Calculated properties

Compound; System; Theory; Remark; Result
Si dangling bond (Si₂Ge back-bonds) near the interface of HfO2/SiO2 with Si0.5Ge0.5(001) strained to the Si lattice; 0.5 Å into the Si0.5Ge0.5 from interface 1, the upper (001) face of Si0.5Ge0.5 against SiO2, total charge +1, reaction: Si-H → bare Si + H in a nearby bond; HISS + transition-state theory with a kT/h prefactor; "one path at one site in one model; a carrier stays in the bands, so the reacting atoms have another charge; the same calculation in HSE06 missed its lab check"; "log10 of the zero-point-corrected forward rate per second (at 125 °C) -21.6; log10 of the zero-point-corrected forward rate per second (at 400 °C) -7.3"
compacted amorphous SiO2; reaction Si-O + NH3 → Si-NH2 + H-O of one molecule with one Si-O bond, product of attack on a representative 1.61 Å Si–O bond, attacked Si initially coordinated by 4 O, leaving O by 2 Si at 148° to that bond; r²SCAN+rVV10; "the glass is a bond-switching model; other bonds change too"; "distance from the attacked Si to the leaving O 2.60 Å; distance from the attacked Si to the molecule's N 1.77 Å; distance from the molecule's N to the transferred H 3.27 Å; distance from the leaving O to the transferred H 0.97 Å"
o-ZrO2:Ce (Pca2₁, 12.5% of cations) with the dopants filling successive neighbouring cation planes stacked along [100]; σ = 0, Zr28Ce4O64 supercell; HSE06; not checked against measurements; "Hill bulk modulus 201 GPa; Hill shear modulus 100 GPa"
free-standing (112) slab of tetragonal (P42/nmc) Hf0.5Zr0.5O2 with 8 cation layers; 3.6 x 3.6 x 5.2 Å reference cell for hkl, interleaved Hf and Zr planes, top and bottom surfaces each with 5 H2O adsorbed per 37 Å² cell; r²SCAN+rVV10; "not checked against measurements; it may have no barrier to the lower form; some molecules are loosely bound and turn easily; sensitive to the arrangement of H; only metastable"; change from the bulk in the spacing between cation layers 7 and 8 (counted from the face with the higher vacuum level) -1.6 %
amorphous oxide of In and Ga in the atomic ratio 1:1; "O atom (bonded to 1 In and 2 Ga; 3.89 Å from the defect) at interstitial H (charge -1; as H on metal; nearest metals In at 1.7 Å, Ga at 2.7 Å, In at 2.8 Å, Ga at 2.8 Å and Ga at 3.4 Å)"; r2SCAN; "such values missed their lab check; a learned potential made the glass; usually not the lowest form at this charge"; "quadrupole coupling C_Q of ¹⁷O 3.96 MHz; field-gradient asymmetry η 0.53"
2H-MoTe2 (P63/mmc) substitutionally doped with selenium to 5.4×10²⁰ cm⁻³ (2.08% of the tellurium sites); ordered uncharged dopants in a bulk layered crystal, r2SCAN+rVV10-optimized lattice of the undoped material, spin-orbit effects ignored; r²SCAN on r²SCAN+rVV10 geometries; not checked against measurements; "energy of the conduction valley at K relative to the band edge (undoped host) 0.139 eV; change on doping in the energy of the conduction valley at K relative to the band edge -0.018 eV; depth of the valence valley at K below the valence band edge (undoped host) 0.071 eV; change on doping in the depth of the valence valley at K below the valence band edge 0.014 eV"
initially bare hexagonal La2O3(0001), after adsorbing 5.8 HCl per nm²; reaction HCl(g) → HCl(surface, split or whole), 1.20 nm² cell; HSE06//r²SCAN+rVV10; "not checked against measurements; a rebuilt layer, which a real surface needn't reach"; "mean reaction energy (from zero up to this coverage) -1.99 eV; mean reaction energy (from 3.3 per nm² up to this coverage) -1.77 eV"
isolated TiO2(101) slab of 6 cation layers cleaved from bulk anatase (I41/amd); p(2×1), clean surfaces, 2 substitutional In at Ti sites with 1 O vacancy per 39 Å² cell, dopants in the surface cation layer; r²SCAN+rVV10; not checked against measurements; "mean change on doping in the bond vectors of cation layer 1 (counted from the face near the dopants) 0.95 Å; mean change on doping in the bond vectors of cation layer 2 (counted from the face near the dopants) 0.17 Å; mean change on doping in the bond vectors of cation layer 3 (counted from the face near the dopants) 0.06 Å; mean change on doping in the bond vectors of cation layer 4 (counted from the face near the dopants) 0.02 Å; mean change on doping in the bond vectors of cation layer 5 (counted from the face near the dopants) 0.01 Å; mean change on doping in the bond vectors of cation layer 6 (counted from the face near the dopants) 0.01 Å"